Task: estimate the r2SCAN meta-GGA result for Th2Ta6O19 in P63/mcm.
Answer: E<sub>form</sub> -3.3 eV per atom

Q: What does r2SCAN meta-GGA give for monoclinic Fe<sub>3</sub>Cl<sub>8</sub> in #5?
A: The E<sub>form</sub> is -1.1 eV per atom.

Task: estimate the r2SCAN meta-GGA result for tetragonal LiAu<sub>5</sub>O<sub>8</sub> in #115.
Answer: E<sub>form</sub> -0.3 eV per atom

Task: estimate the r2SCAN meta-GGA result for rhombohedral Re<sub>5</sub>Os<sub>3</sub>Pd<sub>4</sub> in #160 (without spin polarization).
Answer: E<sub>form</sub> 0.0 eV per atom

Q: What does r2SCAN+rVV10 give for monoclinic LaH(CN<sub>2</sub>) in #11?
A: The E<sub>form</sub> is -0.9 eV per atom.

Task: estimate the r2SCAN meta-GGA result for orthorhombic BaThI<sub>6</sub> in #51.
Answer: E<sub>form</sub> -1.6 eV per atom

Task: estimate the r2SCAN meta-GGA result for BaAu4Al4 in I4/m.
Answer: E<sub>form</sub> -0.6 eV per atom

Q: What does r2SCAN+rVV10 give for tetragonal Cs<sub>2</sub>LiYBi<sub>2</sub> in #115?
A: The E<sub>form</sub> is -0.8 eV per atom.